* NiRh4CuIn2 (P4/mmm): r2SCAN average Ni Bader charge 0.28 e, average Rh Bader charge -0.48 e, average Cu Bader charge 0.18 e, average In Bader charge 0.72 e
* Mg14ZnBi (Amm2): r2SCAN average Zn Bader charge -1.71 e, average Bi Bader charge -2.30 e
* C7H10F6O3 (P21): r²SCAN+rVV10 average C Bader charge 0.76 e, average H Bader charge 0.23 e, average O Bader charge -1.19 e, average F Bader charge -0.68 e
* Ca2SnN (P21/m): r2SCAN average Ca Bader charge 1.38 e, average Sn Bader charge -0.74 e, average N Bader charge -2.01 e
* CrAu4 (I4/m): r2SCAN average Cr Bader charge 1.04 e, average Au Bader charge -0.26 e
* Cu3CoS4 (P-43m): r2SCAN average Cu Bader charge 0.61 e, average Co Bader charge 0.81 e, average S Bader charge -0.66 e
* Rb2PoS3 (P21/c): r²SCAN+rVV10 average Rb Bader charge 0.82 e, average Po Bader charge 1.29 e, average S Bader charge -0.97 e
* Hg5Re2O10 (P21/c): r²SCAN+rVV10 average Hg Bader charge 0.73 e, average Re Bader charge 2.91 e, average O Bader charge -0.95 e
* La4Cu3Al (Pmm2): r2SCAN average La Bader charge 1.07 e, average Cu Bader charge -1.17 e, average Al Bader charge -0.76 e
* Zr8Co2RhCu (C222): r2SCAN average Zr Bader charge 0.83 e, average Co Bader charge -1.60 e, average Rh Bader charge -1.99 e, average Cu Bader charge -1.48 e
* ScIr3Ge7 (R-3c): r2SCAN average Sc Bader charge 1.72 e, average Ir Bader charge -1.13 e, average Ge Bader charge 0.24 e
* SmPdZn (P-62m): r2SCAN average Sm Bader charge 1.49 e, average Pd Bader charge -1.30 e, average Zn Bader charge -0.19 e
* Ba3La3YTe8 (R-3m): r²SCAN+rVV10 average Ba Bader charge 1.33 e, average La Bader charge 1.66 e, average Y Bader charge 1.85 e, average Te Bader charge -1.35 e
* HoGa2 (P6/mmm): r2SCAN average Ho Bader charge 1.55 e, average Ga Bader charge -0.78 e
* YRuPd2Ga4 (R-3m): r2SCAN average Y Bader charge 1.67 e, average Ru Bader charge -0.63 e, average Pd Bader charge -0.82 e, average Ga Bader charge 0.15 e
* Ba11P10 (I4/mmm): r²SCAN+rVV10 average Ba Bader charge 1.27 e, average P Bader charge -1.39 e
* CaMg2Pt (Pnma): r2SCAN average Ca Bader charge 1.32 e, average Mg Bader charge 1.29 e, average Pt Bader charge -3.89 e
* Ag2FeF6 (P42/mnm): r²SCAN+U average Ag Bader charge 1.08 e, average Fe Bader charge 2.14 e, average F Bader charge -0.72 e
* BaNiIn (P21/m): r²SCAN+rVV10 average Ba Bader charge 1.02 e, average Ni Bader charge -0.59 e, average In Bader charge -0.44 e
* Ba3Bi4O (P21/c): r²SCAN+rVV10 average Ba Bader charge 1.34 e, average Bi Bader charge -0.64 e, average O Bader charge -1.43 e
* Y2Ag3AuAl4 (P-4m2): r2SCAN average Y Bader charge 1.72 e, average Ag Bader charge -2.05 e, average Au Bader charge -2.11 e, average Al Bader charge 1.20 e
* Y11Pt4Ga9 (Cmmm): r2SCAN average Y Bader charge 1.57 e, average Pt Bader charge -1.87 e, average Ga Bader charge -1.08 e
* Sr3CdPdO6 (R-3c): r2SCAN average Sr Bader charge 1.60 e, average Cd Bader charge 1.19 e, average Pd Bader charge 1.37 e, average O Bader charge -1.22 e
* Hf3Ru5B2 (P4/mbm): r2SCAN average Hf Bader charge 1.65 e, average Ru Bader charge -0.86 e, average B Bader charge -0.32 e
* Cu4Au3Al4 (I4/mmm): r2SCAN average Cu Bader charge -0.52 e, average Au Bader charge -1.70 e, average Al Bader charge 1.80 e
* V3Zn (Cmmm): r2SCAN average V Bader charge 0.17 e, average Zn Bader charge -0.52 e
* C12H18O7 (P-1): r²SCAN+rVV10 average C Bader charge 0.62 e, average H Bader charge 0.05 e, average O Bader charge -1.19 e
* CaRhPdAl5 (Imm2): r2SCAN average Ca Bader charge 1.41 e, average Rh Bader charge -4.06 e, average Pd Bader charge -3.51 e, average Al Bader charge 1.23 e
* CaIr6Ge3Si (P-6m2): r2SCAN average Ca Bader charge 1.42 e, average Ir Bader charge -0.70 e, average Ge Bader charge 0.42 e, average Si Bader charge 1.54 e
* Rb4Ag3F10 (I4/mmm): r2SCAN average Rb Bader charge 0.91 e, average Ag Bader charge 1.21 e, average F Bader charge -0.73 e
* V12AlSn2Sb (Pmmm): r2SCAN average V Bader charge 0.34 e, average Al Bader charge -0.17 e, average Sn Bader charge -1.26 e, average Sb Bader charge -1.37 e
* Sc5Sb4Te (I4/m): r²SCAN+rVV10 average Sc Bader charge 1.58 e, average Sb Bader charge -1.63 e, average Te Bader charge -1.36 e